{"formula": "the gas-phase oxidative addition Ru(acac)2(CO) + SiH4 → RuH(SiH3)(acac)2(CO)", "case": "acac: acetylacetonate", "xc": "ωB97X-D3(BJ)", "remark": "a species has a lower, rearranged form", "partial charge on the product's ruthenium atom (Hirshfeld scheme) [e]": 0.41}
{"formula": "gas-phase oxidative addition of SiH2Cl2 to Ru(C6H6) to form RuH(SiHCl2)(C6H6)", "xc": "ωB97X-D3(BJ)", "partial charge on the product's ruthenium atom (Hirshfeld scheme) [e]": 0.17}
{"formula": "the gas-phase reaction Ru(dmbd)(CO)2 + SiH3NHSiH3 → RuH(N(SiH3)2)(dmbd)(CO)2", "case": "second reactant: a molecular model of an imide bridge; surface modeled: silicon nitride; dmbd: 2,3-dimethylbutadiene", "xc": "ωB97X-D3(BJ)", "remark": "the new group bends back onto the metal, which a surface may not allow", "partial charge on the product's ruthenium atom (Hirshfeld scheme) [e]": 0.30}
{"formula": "gas-phase oxidative addition Ru(acac)2(CO) + NH3 → RuH(acac)2(NH2)(CO)", "case": "acac: acetylacetonate", "xc": "ωB97X-D3(BJ)", "remark": "a species has a lower, rearranged form; the path may end in a higher isomer of the product", "partial charge on the product's ruthenium atom (Hirshfeld scheme) [e]": 0.55}
{"formula": "the gas-phase oxidative addition Ru(chd)(CO)2 + H2 → RuH2(chd)(CO)2", "case": "chd: 1,3-cyclohexadiene", "xc": "ωB97X-D3(BJ)", "remark": "a species has a lower, rearranged form; the path may end in a higher isomer of the product", "partial charge on the product's ruthenium atom (Hirshfeld scheme) [e]": 0.27}
{"formula": "gas-phase oxidative addition Ru(chd)(CO)2 + CH4 → RuH(CH3)(chd)(CO)2", "case": "chd: 1,3-cyclohexadiene", "xc": "ωB97X-D3(BJ)", "remark": "a species has a lower, rearranged form", "partial charge on the product's ruthenium atom (Hirshfeld scheme) [e]": 0.31}
{"formula": "gas-phase oxidative addition of CH4 to Ru(dmbd)(CO)2 to give RuH(dmbd)(CH3)(CO)2", "case": "dmbd: 2,3-dimethylbutadiene", "xc": "ωB97X-D3(BJ)", "remark": "a species has a lower, rearranged form; the path may end in a higher isomer of the product", "partial charge on the product's ruthenium atom (Hirshfeld scheme) [e]": 0.32}
{"formula": "gas-phase oxidative addition Ru(cymene) + NH3 → RuH(cymene)(NH2)", "case": "cymene: p-cymene", "xc": "ωB97X-D3(BJ)", "partial charge on the product's ruthenium atom (Hirshfeld scheme) [e]": 0.30}
{"formula": "gas-phase oxidative addition of HI to Ru(CO)4 to form RuHI(CO)4", "xc": "ωB97X-D3(BJ)", "partial charge on the product's ruthenium atom (Hirshfeld scheme) [e]": 0.21}
{"formula": "gas-phase reaction RuO4 + SiF(OSiH3)3 → RuO3(OSi(OSiH3)3)F", "case": "second reactant: a molecular model of a fluoride; surface modeled: silica", "xc": "ωB97X-D3(BJ)", "remark": "a species has a lower, rearranged form", "partial charge on the product's ruthenium atom (Hirshfeld scheme) [e]": 1.08, "Hirshfeld partial charge on Si at the reaction center of the product [e]": 0.59}
{"formula": "gas-phase reaction Ru(C2H5)Cp(CO) + cyclo[NHSiH2NHSiH2] → RuH(cyclo[NSiH2NHSiH2])(C2H5)Cp(CO)", "case": "second reactant: a molecular model of a silazane ring of two Si; surface modeled: silicon nitride", "xc": "ωB97X-D3(BJ)", "remark": "a species has a lower, rearranged form", "partial charge on the product's ruthenium atom (Hirshfeld scheme) [e]": 0.44}
{"formula": "vapor-phase H2 addition to RuO4 producing RuH(O)3(OH)", "xc": "ωB97X-D3(BJ)", "remark": "a species has a lower, rearranged form", "partial charge on the product's ruthenium atom (Hirshfeld scheme) [e]": 0.94}
{"formula": "gas-phase reaction RuO4 + Si(OH)(NH2)3 → RuO3(OSi(NH2)3)(OH)", "case": "second reactant: a molecular model of a silanol on nitride; surface modeled: silicon nitride", "xc": "ωB97X-D3(BJ)", "remark": "a species has a lower, rearranged form", "partial charge on the product's ruthenium atom (Hirshfeld scheme) [e]": 1.05}
{"formula": "gas-phase oxidative addition Ru(chd)(CO)2 + SiH2Cl2 → RuH(SiHCl2)(chd)(CO)2", "case": "chd: 1,3-cyclohexadiene", "xc": "ωB97X-D3(BJ)", "remark": "a species has a lower, rearranged form; the bond is only partly broken in the product", "partial charge on the product's ruthenium atom (Hirshfeld scheme) [e]": 0.25}
{"formula": "vapor-phase BH3 addition to RuO4 producing RuH(O)3(BH2O)", "xc": "ωB97X-D3(BJ)", "remark": "a species has a lower, rearranged form", "partial charge on the product's ruthenium atom (Hirshfeld scheme) [e]": 0.97, "partial charge on the product's boron atom (Hirshfeld scheme) [e]": 0.18}
{"formula": "gas-phase oxidative addition Ru(chd)(CO)2 + SiH4 → RuH(SiH3)(chd)(CO)2", "case": "chd: 1,3-cyclohexadiene", "xc": "ωB97X-D3(BJ)", "remark": "the bond is only partly broken in the product", "partial charge on the product's ruthenium atom (Hirshfeld scheme) [e]": 0.26}
{"formula": "the gas-phase reaction RuO4 + SiH(OSiH3)3 → RuH(O)3(OSi(OSiH3)3)", "case": "second reactant: a molecular model of a hydride; surface modeled: silica", "xc": "ωB97X-D3(BJ)", "remark": "a species has a lower, rearranged form", "partial charge on the product's ruthenium atom (Hirshfeld scheme) [e]": 0.96, "Hirshfeld partial charge on Si at the reaction center of the product [e]": 0.58}
{"formula": "gas-phase oxidative addition of HI to Ru(C6H6) to form RuH(C6H6)I", "xc": "ωB97X-D3(BJ)", "partial charge on the product's ruthenium atom (Hirshfeld scheme) [e]": 0.27}
{"formula": "gas-phase reaction Ru(chd)(CO)2 + Si(OH)(CH3)(OSiH3)2 → RuH(OSi(CH3)(OSiH3)2)(chd)(CO)2", "case": "second reactant: a molecular model of a silanol beside a methyl; surface modeled: a low-k organosilicate; chd: 1,3-cyclohexadiene", "xc": "ωB97X-D3(BJ)", "remark": "the new group bends back onto the metal, which a surface may not allow", "partial charge on the product's ruthenium atom (Hirshfeld scheme) [e]": 0.32}
{"formula": "gas-phase oxidative addition of SiH4 to Ru(C6H6) to form RuH(C6H6)(SiH3)", "xc": "ωB97X-D3(BJ)", "partial charge on the product's ruthenium atom (Hirshfeld scheme) [e]": 0.25}
{"formula": "gas-phase oxidative addition Ru(PhEt) + Si2H6 → Ru(PhEt)(SiH3)2", "case": "PhEt: ethylbenzene", "xc": "ωB97X-D3(BJ)", "remark": "a species has a lower, rearranged form; the bond is only partly broken in the product; a species is a high-lying triplet, not what would really form", "partial charge on the product's ruthenium atom (Hirshfeld scheme) [e]": 0.17}
{"formula": "vapor-phase HI addition to RuO4 producing RuO3(OH)I", "xc": "ωB97X-D3(BJ)", "remark": "a species has a lower, rearranged form", "partial charge on the product's ruthenium atom (Hirshfeld scheme) [e]": 0.91}